DFT results

## amorphous phase of In-Ga-Zn-O with 1:3:6 cation stoichiometry, O atom (bonded to 4 Zn; 3.30 Å from the defect) at an O vacancy holding one H (charge -1; as H on metal; the missing O was bonded to 1 Ga and 3 Zn; nearest metals Ga at 1.8 Å, Zn at 1.9 Å, Zn at 2.2 Å, Zn at 2.6 Å and Zn at 3.3 Å)
r²SCAN results
remark: not checked against measurements; a learned potential made the glass; metals trap two of the electrons, and in HSE06 such forms are almost never as stable as charge +1; without the cell's charged background, about 0.2 eV higher per unit of positive charge; with the core hole its sign may differ
O 1s binding energy shift in the initial-state approximation, relative to the O mean in the pristine film: 0.28 eV
ΔE_B(O 1s, initial state) with respect to the same site in the defect-free cell: 0.11 eV

## amorphous In-Ga oxide (In:Ga = 1:5), O atom (bonded to 3 Ga; 3.12 Å from the defect) at an O vacancy (charge 0; the missing O was bonded to 3 Ga; nearest metals Ga at 1.5 Å, Ga at 1.6 Å, Ga at 2.2 Å, Ga at 3.5 Å and Ga at 3.9 Å)
r²SCAN results
remark: not checked against measurements; a learned potential made the glass; with the core hole its sign may differ
O 1s binding energy shift in the initial-state approximation, relative to the O mean in the pristine film: -0.60 eV
ΔE_B(O 1s, initial state) with respect to the same site in the defect-free cell: -0.29 eV

## a-In-Zn-O (cation ratio In:Zn = 2:1), O atom (bonded to 4 In; 3.45 Å from the defect) at an O vacancy holding one H (charge -1; as H on metal; the missing O was bonded to 3 In; nearest metals In at 1.5 Å, In at 2.1 Å, In at 2.4 Å, Zn at 2.4 Å and In at 3.6 Å)
r²SCAN results
remark: not checked against measurements; a learned potential made the glass; it may ionize in a larger cell; metals trap two of the electrons, and in HSE06 such forms are almost never as stable as charge +1; includes a lasting rearrangement of the glass; without the cell's charged background, about 0.2 eV higher per unit of positive charge; with the core hole its sign may differ
O 1s binding energy shift in the initial-state approximation, relative to the O mean in the pristine film: 0.24 eV
ΔE_B(O 1s, initial state) with respect to the same site in the defect-free cell: 0.18 eV

## a-In-Ga-O (cation ratio In:Ga = 1:1), O atom (neighbours In at 2.18 Å (which has 6 O), In at 2.21 Å (6 O), In at 2.28 Å (7 O), In at 2.30 Å (6 O)), melt-quench model no. 4, without defects
r²SCAN results
remark: not checked against measurements; a learned potential made the glass
O 1s binding energy shift in the initial-state approximation, relative to the O mean in the pristine film: 0.17 eV

## InGaZnO4 (amorphous), O atom (bonded to 2 In, 1 Ga and 1 Zn; 2.91 Å from the defect) at an O vacancy (charge +2; the missing O was bonded to 1 In and 2 Zn; nearest metals In at 2.2 Å, Zn at 2.4 Å, Zn at 2.5 Å, Ga at 2.7 Å and Ga at 2.8 Å)
r²SCAN results
remark: not checked against measurements; a learned potential made the glass; without the cell's charged background, about 0.2 eV higher per unit of positive charge; with the core hole its sign may differ
O 1s binding energy shift in the initial-state approximation, relative to the O mean in the pristine film: 0.38 eV
ΔE_B(O 1s, initial state) with respect to the same site in the defect-free cell: -0.02 eV

## amorphous In-Ga oxide (In:Ga = 3:1), O atom (of a hydroxyl; neighbours In at 2.14 Å (which has 6 O), In at 2.25 Å (6 O), In at 2.27 Å (6 O); H at 0.995 Å; 0.99 Å from the defect) at an O vacancy holding two H (charge +2; as one H on metal and a hydroxyl; the missing O was bonded to 1 In and 2 Ga; nearest metals In at 1.8 Å, Ga at 1.8 Å, Ga at 2.7 Å, Ga at 2.9 Å and Ga at 3.5 Å)
r²SCAN results
remark: not checked against measurements; a learned potential made the glass; without the cell's charged background, about 0.2 eV higher per unit of positive charge; with the core hole its sign may differ
O 1s binding energy shift in the initial-state approximation, relative to the O mean in the pristine film: 0.83 eV
ΔE_B(O 1s, initial state) with respect to the same site in the defect-free cell: 1.11 eV

## amorphous phase of In-Ga-Zn-O with 1:3:2 cation stoichiometry, O atom (bonded to 1 In and 3 Zn; 3.07 Å from the defect) at an O vacancy holding one H (charge -1; as H on metal; the missing O was bonded to 2 Ga and 1 Zn; nearest metals Zn at 1.9 Å, Ga at 2.0 Å, Ga at 2.7 Å, Ga at 3.2 Å and In at 3.4 Å)
r²SCAN results
remark: not checked against measurements; a learned potential made the glass; metals trap two of the electrons, and in HSE06 such forms are almost never as stable as charge +1; without the cell's charged background, about 0.2 eV higher per unit of positive charge; with the core hole its sign may differ
O 1s binding energy shift in the initial-state approximation, relative to the O mean in the pristine film: -0.11 eV
ΔE_B(O 1s, initial state) with respect to the same site in the defect-free cell: -0.15 eV

## amorphous phase of In-Ga-Zn-O with 5:1:3 cation stoichiometry, O atom (bonded to 1 In, 1 Ga and 2 Zn; 3.48 Å from the defect) at interstitial H (charge +1; as a hydroxyl; nearest metals In at 2.5 Å, In at 2.7 Å, Zn at 2.8 Å, In at 2.9 Å and In at 3.0 Å)
r²SCAN results
remark: not checked against measurements; a learned potential made the glass; without the cell's charged background, about 0.2 eV higher per unit of positive charge; with the core hole its sign may differ
O 1s binding energy shift in the initial-state approximation, relative to the O mean in the pristine film: -0.09 eV
ΔE_B(O 1s, initial state) with respect to the same site in the defect-free cell: 0.00 eV

## amorphous phase of In-Ga-Zn-O with 3:1:1 cation stoichiometry, O atom (bonded to 1 In and 3 Zn; 2.92 Å from the defect) at an O vacancy holding two H (charge 0; as two H on metals; the missing O was bonded to 3 In; nearest metals In at 2.0 Å, In at 2.2 Å, In at 2.5 Å, Zn at 2.6 Å and In at 3.6 Å)
r²SCAN results
remark: not checked against measurements; a learned potential made the glass; with the core hole its sign may differ
O 1s binding energy shift in the initial-state approximation, relative to the O mean in the pristine film: -0.04 eV
ΔE_B(O 1s, initial state) with respect to the same site in the defect-free cell: 0.01 eV

## amorphous In-Ga-Zn oxide (In:Ga:Zn = 4:1:1), O atom (bonded to 4 In; 3.42 Å from the defect) at an O vacancy holding one H (charge -1; as H on metal; the missing O was bonded to 2 In and 1 Ga; nearest metals In at 1.7 Å, In at 1.8 Å, In at 2.1 Å, In at 3.0 Å and In at 3.6 Å)
r²SCAN results
remark: not checked against measurements; a learned potential made the glass; it may ionize in a larger cell; metals trap two of the electrons, and in HSE06 such forms are almost never as stable as charge +1; without the cell's charged background, about 0.2 eV higher per unit of positive charge; with the core hole its sign may differ
O 1s binding energy shift in the initial-state approximation, relative to the O mean in the pristine film: 0.23 eV
ΔE_B(O 1s, initial state) with respect to the same site in the defect-free cell: -0.21 eV

## a-In-Ga-O (cation ratio In:Ga = 2:1), O atom (bonded to 3 In and 1 Ga; 3.40 Å from the defect) at interstitial H (charge +1; as a hydroxyl; nearest metals Ga at 2.5 Å, Ga at 2.6 Å, In at 2.7 Å, In at 2.8 Å and In at 2.9 Å)
r²SCAN results
remark: not checked against measurements; a learned potential made the glass; without the cell's charged background, about 0.2 eV higher per unit of positive charge; with the core hole its sign may differ
O 1s binding energy shift in the initial-state approximation, relative to the O mean in the pristine film: 0.14 eV
ΔE_B(O 1s, initial state) with respect to the same site in the defect-free cell: 0.28 eV

## a-Ga-Zn-O (cation ratio Ga:Zn = 2:1), O atom (bonded to 3 Ga; 2.97 Å from the defect) at interstitial H (charge -1; as H on metal; nearest metals Zn at 1.6 Å, Zn at 1.7 Å, Zn at 2.4 Å, Zn at 2.8 Å and Ga at 3.5 Å)
r²SCAN results
remark: not checked against measurements; a learned potential made the glass; usually not the lowest form at this charge; includes a lasting rearrangement of the glass; without the cell's charged background, about 0.2 eV higher per unit of positive charge; with the core hole its sign may differ
O 1s binding energy shift in the initial-state approximation, relative to the O mean in the pristine film: -0.79 eV
ΔE_B(O 1s, initial state) with respect to the same site in the defect-free cell: -0.16 eV